Calculated properties

gas-phase ligand-exchange reaction RuF₅ + AlH(CH₃)₂ → RuHF₄ + Al(CH₃)₂F by ωB97X-D3(BJ) → reacting Ru-F bond length in reactant 1 1.83 Å, Mayer bond order of the reacting Ru-F bond in the first reactant 0.89, q(Ru) (Hirshfeld, reactant 1) 1.02 e, R_Al–H (reacting bond in reactant 2) 1.59 Å, BO_Mayer(Al–H) of the reacting bond in reactant 2 0.94, Al Hirshfeld charge (reactant 2) 0.55 e
gas-phase dipolar dissociation e⁻ + Ni(CO)₂(NH₃) → Ni(CO)₂⁻ + NH₃⁺ + e⁻ by ωB97M-V//ωB97X-D3(BJ) (remark: not checked against measurements; the double hybrid and the other functionals disagree) → thermochemical threshold at 0 K 10.54 eV